Calculations on a Ga vacancy near the interface of Si₃N₄ on polar Al₀.₂₅Ga₀.₇₅N (interface 1: metal-face Al₀.₂₅Ga₀.₇₅N(0001)/Si₃N₄, 3.2 Å into Al₀.₂₅Ga₀.₇₅N) with HSE06 hybrid DFT (remark: one site in one model; the defect moves or rebonds away from this site; this method missed its lab check) yield a defect transition level (+4/+3) above E_V of Al₀.₂₅Ga₀.₇₅N of 0.16 eV and a defect transition level (+3/0) above E_V of Al₀.₂₅Ga₀.₇₅N of 0.99 eV.
Calculations on interstitial O at the interfaces of SiO₂ on both polar surfaces of Al₀.₂₅Ga₀.₇₅N (2.4 Å into the Al0.25Ga0.75N from interface 2, the N face, (000-1), of Al0.25Ga0.75N against SiO2, bonded to 2 Al + 2 Ga at charge +2, bonded to 2 Al + 1 Ga at charge -2) with HSE06 hybrid DFT (remark: one site in one model; a metastable level; includes a wider rearrangement of the stack; not converged with the cell's size; an unsure charge correction; this method missed its lab check) yield a defect transition level (-1/-2) above E_V of Al₀.₂₅Ga₀.₇₅N of 1.93 eV, a thermodynamic transition level (-1/-2), energy below the conduction band edge of Al₀.₂₅Ga₀.₇₅N of 1.79 eV, a defect level (-1/-2) above E_V of a-SiO₂ of 2.84 eV and a separation between the amorphous SiO₂ conduction-band edge and the -1/-2 trap level, E_C − E_t of 4.63 eV.
Calculations on an O vacancy with added NH near the interface of Al2O3 on Al0.25Ga0.75N(0001) (depth 0.8 Å in a-Al₂O₃ from interface 1 with the Ga face (0001) of Al₀.₂₅Ga₀.₇₅N) with TASK (remark: one site in one model; one charge is only metastable; the glass itself may hold the carrier; the same calculation in HSE06 missed its lab check) yield a defect transition level (+2/+1) above E_V of Al₀.₂₅Ga₀.₇₅N of -0.08 eV, a defect transition level (+2/0) above E_V of Al₀.₂₅Ga₀.₇₅N of -0.20 eV and a defect transition level (+1/0) above E_V of Al₀.₂₅Ga₀.₇₅N of -0.32 eV.